Simulation summary

Within r2SCAN meta-GGA, Pt migration by the interstitial mechanism in Ta2N (P-31m) is found to have a Bader charge on Pt in the most stable configuration of -1.86 e, a m_Pt, lowest-energy state of 0 Bohr magnetons, a defect relaxation volume in the ground state of 22.4 Å^3 and a shortest Pt-Ta distance in the lowest-energy state of 2.38 Å.

substitutional Pt on the Nb site in amorphous Ni60Nb40 (average over sites) was studied in r2SCAN meta-GGA (remark: a learned potential made the glass), where its Bader charge of Pt equals -1.11 e, its atomic volume of Pt from Bader analysis equals 20.0 Å^3, its Pt magnetic moment equals 0 Bohr magnetons and its nearest-neighbour distance from Pt equals 2.62 Å.

Vacancy-assisted Pt migration in Ni2Al3 (P-3m1) (Al-site substitutional–vacancy pair, vacancy also on the Al site) was studied in r2SCAN meta-GGA, where its Bader charge on Pt at the saddle point equals -2.82 e, its local magnetic moment on Pt in the transition state equals 0 Bohr magnetons, its saddle-point relaxation volume equals -5.8 Å^3, its minimum Pt-Al distance at the transition state equals 2.50 Å and its minimum Pt-Ni distance at the transition state equals 2.77 Å.